Simulation summary

* Sc$_{3}$ZnO (P6$_{3}$/m), N atom occupying an O lattice site, 1-in-6 replacement: SOGGA11 density of states within about 0.4 eV of the Fermi energy 0.803 states/eV per atom
* Ta4CN (C2/m), (010) surface, 7.7 Å film: r²SCAN work function 3.7 eV